[r²SCAN] monoclinic Hf6GeAs3P2 [C2/m]: mean interband ε″ (800–2500 nm) = 29
[r²SCAN] K3UO2F5 [I41/a]: m* of holes parallel to the (001) plane = 13 m₀